PBEsol (partly with r2SCAN force constants) + T-matrix and Boltzmann transport gives Fe at an interstitial site in diamond (carbon) (charge q = 0, 2S = 2, n_def = 1×10²⁰ cm⁻³, T = 300 K, BTE-RTA) (remark: the same calculation in r2SCAN missed its lab check; leaves out scattering by the defect's spin or reorientation; from a small supercell, whose images affect the defect strongly) a phonon frequency at 50% cumulative lattice thermal conductivity of 3.7 THz and a MFP below which phonons contribute 50% of the lattice thermal conductivity of 1800 nm.
r2SCAN+rVV10 gives one N2 molecule in amorphous HfO2 (at one cell's lowest site, centred 1.79 Å from the nearest atom of the undisturbed glass, closest contact N to O 2.26 Å, at rest) (remark: a learned potential made the glass; bonds of the glass change; for the intact gas, which may also react with the glass) a highest harmonic frequency from the guest-only partial Hessian of 2450 cm-1, a 2nd highest harmonic normal-mode frequency of the gas species with the glass network fixed of 390 cm-1, a 3rd highest harmonic normal-mode frequency of the gas species with the glass network fixed of 360 cm-1, a harmonic vibrational frequency of the guest's 4th highest mode with the glass atoms frozen of 350 cm-1, a harmonic vibrational frequency of the guest's 5th highest mode with the glass atoms frozen of 260 cm-1 and a harmonic vibrational frequency of the guest's 6th highest mode with the glass atoms frozen of 240 cm-1.